Computed values

formula  symmetry  system  functional  remark  CBM depth below vacuum [eV]  measured
monoclinic ordered In$_{0.5}$Ga$_{0.5}$N(0 1 0) surface  Cm, monoclinic  5.0 Å thick film  PBEsol  -  4.75  -
BiPO4  Cmcm  (001) surface, 3.6 Å film  r²SCAN  -  3.83  -
zinc metagermanate ilmenite(11$\bar{2}$0) surface  -  7.5 Å thick film  LDA  -  5.65  -
tetragonal bismuth arsenate(0 0 1) surface  I4$_1$/a, tetragonal  11.9 Å thick film  HSE06@PBE  -  4.54  -
trigonal ordered Al$_{0.5}$Ga$_{0.5}$N(11$\bar{2}$0) surface  P3m1, trigonal  7.9 Å thick film  PBEsol  -  3.60  -
α-cristobalite SiO2  P41212  (100) surface, 5.1 Å film  PBE  -  2.93  SiO2 (amorphous): electron affinity = 0.9 eV (298 K)
orthorhombic Ga$_2$AlAsSb$_2$(1 0 0) surface  Imm2, orthorhombic  4.3 Å thick film  PBE  -  4.10  -
CaGa2P2  P63/mmc  (11-20) surface, 3.9 Å film  PBE  -  3.15  -
TiTe2  R3m  sheet, 2 layers  LDA  doubtful  5.41  -
monoclinic PtPdTe$_4$(0 0 1) surface  P2$_1$/c, monoclinic  6.6 Å thick film  PBEsol  -  4.63  -
CuPt-ordered InAs$_{0.5}$Sb$_{0.5}$(11$\bar{2}$0) surface  -  4.5 Å thick film  r²SCAN  -  3.61  -
zinc-blende cadmium selenide(1 1 0) surface  F$\bar{4}$3m, cubic  13.2 Å thick film  PBEsol  -  4.71  CdSe (P63mc): electron affinity = 4.95 eV (approximate value)
rhombohedral LiAgCl$_2$(11$\bar{2}$0) surface  R3m, rhombohedral  4.0 Å thick film  r²SCAN  -  2.72  -
anti-CdCl2-type cesium oxide(11$\bar{2}$0) surface  R$\bar{3}$m, rhombohedral  10.3 Å thick film  TPSS  -  1.11  Cs2O (R-3m): electron affinity = 0.6 eV
trigonal In$_3$PAsSb(11$\bar{2}$0) surface  P3m1, trigonal  6.5 Å thick film  PBEsol  -  4.55  -
monoclinic ordered W$_{0.5}$Mo$_{0.5}$Te$_2$  Cm, monoclinic  2D slab, N = 2 layers  HSE06  doubtful  3.69  -